Calculated properties

Li2NbBr6 [R-3]; HSE06; calculated energy band gap: 1.31 eV
Na2LuMoO4(PO4) [Ibca]; r²SCAN; hole effective mass along the a axis: 5.7 mₑ; effective hole mass parallel to b: 17 mₑ; hole effective mass along the c axis: 48 mₑ
BaMnWO6 [P312]; r2SCAN+U; magnetic moment on the manganese atom: 2.64 μ_B; magnetic moment on the tungsten atom: 0.04 μ_B
Sr3BiMnO6 [P21/c]; r2SCAN+U; average net Bader charge per Sr atom: 1.59 e; average net Bader charge per Bi atom: 1.65 e; average net Bader charge per Mn atom: 1.79 e; average net Bader charge per O atom: -1.37 e